Calculations on the β polymorph of Ga2O3 (C2/m) with 9.5×10²⁰ fluorine atoms per cm³ in place of 1.67% of its oxygen atoms (periodic array of neutral dopants, site beside 3 Ga (1 of them tetrahedral), at the undoped r2SCAN lattice, a competing form, moved to the site beside 4 Ga, site symmetry m) with r2SCAN (remark: not checked against measurements) yield an energy relative to the preferred form with site symmetry m of 0.20 eV, an average F nearest-neighbor distance of 2.187 Å, a d_min(F–NN) of 1.943 Å, a maximum nearest-neighbor (NN) distance d_max of F of 2.305 Å and a F off-centering distance of 0.16 Å.